r²SCAN ΔSCF on r²SCAN+rVV10 geometries run on clean Ru(0001), Si atom (in ClSi; bonded to Cl, and to 3 Ru of the surface) of reacted SiH3Cl (split into ClSi (on Ru) and 3 × H (on Ru)), adsorbed at an areal density of 0.99/nm² (remark: not checked against measurements; other products may be lower) finished: core-level Si 2p3/2 binding-energy shift (relative to Si bonded to 3 H and Cl in gaseous SiH3Cl, after adding the adsorbate-free surface's work function) = -3.24 eV, initial-state part of the Si 2p3/2 shift (relative to Si bonded to 3 H and Cl in gaseous SiH3Cl, after adding the adsorbate-free surface's work function) = 0.59 eV, final-state (screening) part of the Si 2p3/2 shift (relative to Si bonded to 3 H and Cl in gaseous SiH3Cl, after adding the adsorbate-free surface's work function) = -3.83 eV
r²SCAN ΔSCF on r²SCAN+rVV10 geometries run on bare RuAl(110), Si atom (bonded to C and 3 Cl) of intact adsorbed SiMeCl3, coverage 1.00 per nm² (remark: not checked against measurements; at best metastable, as a reacted form is lower) finished: core-level Si 2p3/2 binding-energy shift (relative to Si bonded to C and 3 Cl in gaseous SiMeCl3, after adding the adsorbate-free surface's work function) = -1.43 eV, initial-state part of the Si 2p3/2 shift (relative to Si bonded to C and 3 Cl in gaseous SiMeCl3, after adding the adsorbate-free surface's work function) = 0.98 eV, final-state (screening) part of the Si 2p3/2 shift (relative to Si bonded to C and 3 Cl in gaseous SiMeCl3, after adding the adsorbate-free surface's work function) = -2.41 eV
RPBE ΔSCF on r²SCAN+rVV10 geometries run on clean c-TaN(100) with a distorted structure, Si atom (in C3H9Si; bonded to 3 C, and to N of the surface) of reacted SiMe3(NMe2) (split into C3H9Si (on N) and C2H6N (on Ta)), adsorbed at an areal density of 0.65/nm² (remark: not checked against measurements; the thin slab distorts; the surface is metastable, as it has a lower form; the slab is probably too thin, so it may be 0.4 eV off; other products may be lower) finished: core-level Si 2p3/2 binding-energy shift (relative to Si bonded to N and 3 C in gaseous SiMe3(NMe2), after adding the adsorbate-free surface's work function) = -1.23 eV
PBEsol ΔSCF on r²SCAN+rVV10 geometries run on bare W(110), Si atom (in C5H16NSi2; bonded to N and 3 C) of reacted SiMe3(NHSiMe3) (split into C5H16NSi2 (on W) and CH3 (on W)), coverage 0.88 per nm² (remark: not checked against measurements; other products may be lower) finished: core-level Si 2p3/2 binding-energy shift (relative to Si bonded to N and 3 C in gaseous SiMe3(NHSiMe3), after adding the adsorbate-free surface's work function) = 0.00 eV
PBEsol ΔSCF on r²SCAN+rVV10 geometries run on clean Si(100)-p(2×2) surface with asymmetric dimers, Si atom (in H8NSi3; bonded to 3 H and N; Si-N 1.75 Å) of reacted trisilylamine (split into H8NSi3 (on Si) and H (on Si)), adsorbed at an areal density of 0.85/nm² (remark: not checked against measurements; other products may be lower) finished: core-level Si 2p3/2 binding-energy shift (relative to Si bonded to 3 H and N in gaseous SiH3(NSi2H6)) = -0.59 eV
PBEsol ΔSCF on r²SCAN+rVV10 geometries run on pristine NiSi(010) in the Pnma setting with b as the smallest lattice parameter, Si atom (in C2H6ClSi; bonded to 2 C and Cl, and to Si of the surface) of reacted SiMe2Cl2 (split into C2H6ClSi (on Ni and Si) and Cl (on Si)), adsorbed at an areal density of 0.89/nm² (remark: not checked against measurements; the thin slab distorts; the surface is metastable, as it has a lower form; other products may be lower) finished: core-level Si 2p3/2 binding-energy shift (relative to Si bonded to 2 C and 2 Cl in gaseous SiMe2Cl2, after adding the adsorbate-free surface's work function) = -2.63 eV
r²SCAN ΔSCF on r²SCAN+rVV10 geometries run on amorphous InGaZnO4 surface with OH at an areal density of 6.9 nm⁻², Si atom (in Cl4HOSi2; bonded to O, Cl and Si, and to O of the surface) of the adsorbed product of the step O-Si(SiCl3)Cl2* + H2O → O-Si(SiCl3)Cl(OH)* + HCl (earlier: Si2Cl6 binds at O-H and loses Cl as HCl; SiCl3 = trichlorosilyl), adsorbed at an areal density of 0.86/nm² (remark: not checked against measurements; one small patch, and a learned potential made the glass; the surface is metastable, as it has a lower form; the product may have lower forms) finished: core-level Si 2p3/2 binding-energy shift (relative to Si bonded to 3 Cl and Si in gaseous Si2Cl6) = -2.42 eV, initial-state part of the Si 2p3/2 shift (relative to Si bonded to 3 Cl and Si in gaseous Si2Cl6) = -1.80 eV, final-state (screening) part of the Si 2p3/2 shift (relative to Si bonded to 3 Cl and Si in gaseous Si2Cl6) = -0.62 eV
HSE06 ΔSCF on r²SCAN+rVV10 geometries run on bare AlN(10-10), Si atom (bonded to 2 N and 2 C) of intact adsorbed SiMe2(NMe2)2, coverage 1.08 per nm² (remark: not checked against measurements; at best metastable, as a reacted form is lower) finished: core-level Si 2p3/2 binding-energy shift (relative to Si bonded to 2 N and 2 C in gaseous SiMe2(NMe2)2) = 1.60 eV
r²SCAN ΔSCF on r²SCAN+rVV10 geometries run on bare, unpassivated (100) MgO, Si atom (bonded to 3 H and N, and to O of the surface) of intact adsorbed SiH3(NiPr2), adsorbed at an areal density of 0.71/nm² (remark: not checked against measurements) finished: core-level Si 2p3/2 binding-energy shift (relative to Si bonded to 3 H and N in gaseous SiH3(NiPr2)) = -1.30 eV, initial-state part of the Si 2p3/2 shift (relative to Si bonded to 3 H and N in gaseous SiH3(NiPr2)) = -0.04 eV, final-state (screening) part of the Si 2p3/2 shift (relative to Si bonded to 3 H and N in gaseous SiH3(NiPr2)) = -1.26 eV
r²SCAN ΔSCF on r²SCAN+rVV10 geometries run on Mo(110)-(2×1)-O (θ = 1/2, 3-fold hollow sites), Si atom (bonded to O and 3 C) of intact adsorbed SiMe3(OMe), adsorbed at an areal density of 0.89/nm² (remark: not checked against measurements; at best metastable, as a reacted form is lower; the hole is probably overscreened in this small cell) finished: core-level Si 2p3/2 binding-energy shift (relative to Si bonded to O and 3 C in gaseous SiMe3(OMe), after adding the adsorbate-free surface's work function) = 0.15 eV, final-state (screening) part of the Si 2p3/2 shift (relative to Si bonded to O and 3 C in gaseous SiMe3(OMe), after adding the adsorbate-free surface's work function) = -1.58 eV
PBEsol ΔSCF on r²SCAN+rVV10 geometries run on hydroxylated monoclinic HfO2(-111), with 2.3 terminal OH and 2.3 bridging OH per nm², Si atom (in C3H9Si; bonded to 3 C, and to O of the surface) of the adsorbed product of the step O-H* + SiMe3Cl → O-SiMe3* + HCl, coverage 0.76 per nm² (remark: not checked against measurements; the product may have lower forms) finished: core-level Si 2p3/2 binding-energy shift (relative to Si bonded to 3 C and Cl in gaseous SiMe3Cl) = -1.56 eV
PBEsol ΔSCF on r²SCAN+rVV10 geometries run on bare Cu(111), Si atom (bonded to N and 3 C) of intact adsorbed SiMe3(NMe2), coverage 1.14 per nm² (remark: not checked against measurements; the hole is probably overscreened in this small cell) finished: core-level Si 2p3/2 binding-energy shift (relative to Si bonded to N and 3 C in gaseous SiMe3(NMe2), after adding the adsorbate-free surface's work function) = 0.00 eV